Formula	Functional	Remark	Result
SrHfO3(010) [Pnma] on top of ThOS(001) [P4/nmm]	r2SCAN+rVV10 with HSE06 band edges	-	valence offset (film less substrate) -0.258 eV; conduction offset (film less substrate) 3.64 eV
GaSe(0001) [P6_3/mmc] on top of Te2O5(001) [P2_1]	r2SCAN+rVV10 with HSE06 band edges	-	valence offset (film less substrate) 2.95 eV; conduction offset (film less substrate) 1.41 eV
PtAs2(100) [Pa-3] on top of PtP2(100) [Pa-3]	r2SCAN+rVV10 with HSE06 band edges	-	valence offset (film less substrate) 0.245 eV
Bi2Al4O9(010) [Pbam] on top of CuAlS2(101) [I-42d]	r2SCAN+rVV10 with HSE06 band edges	-	valence offset (film less substrate) -1.55 eV; conduction offset (film less substrate) -0.828 eV
Ca2GeO4(101) [Pnma] on top of InSb(100) [F-43m]	r2SCAN+rVV10 with HSE06 band edges	-	valence offset (film less substrate) -3.61 eV; conduction offset (film less substrate) 1.75 eV
Cu2ZnSiS4(010) [Pmn2_1] on top of InS(010) [Pnnm]	r2SCAN+rVV10 with HSE06 band edges	-	valence offset (film less substrate) 0.360 eV; conduction offset (film less substrate) 1.17 eV
ScVO4(101) [I4_1/amd] on top of AlGaAs2(112) [P-4m2] [zincblende (110)]	r2SCAN+rVV10 with HSE06 band edges	-	valence offset (film less substrate) -3.21 eV; conduction offset (film less substrate) -0.819 eV
YOF(0001) [R-3m] on top of CaTe(100) [Fm-3m]	r2SCAN+rVV10 with HSE06 band edges	-	valence offset (film less substrate) -3.62 eV; conduction offset (film less substrate) 1.02 eV
KPrS2(0001) [R-3m] on top of Li3P(0001) [P6_3/mmc]	r2SCAN+rVV10 with HSE06 band edges	4f levels left out	valence offset (film less substrate) -1.99 eV; conduction offset (film less substrate) -0.200 eV
CuInS2(110) [I-42d] on top of CuGaSe2(110) [I-42d]	r2SCAN+rVV10 with HSE06 band edges	-	valence offset (film less substrate) -0.257 eV; conduction offset (film less substrate) -0.433 eV
K2Se(111) [Fm-3m] on top of La2O3(0001) [P-3m1]	r2SCAN+rVV10 with HSE06 band edges	-	valence offset (film less substrate) 1.90 eV; conduction offset (film less substrate) -0.416 eV
Si3Ge(112) [P-4m2] [diamond structure (110)] on top of KErTe2(10-14) [R-3m]	r2SCAN+rVV10 with HSE06 band edges	4f levels left out	valence offset (film less substrate) 0.331 eV; conduction offset (film less substrate) -0.491 eV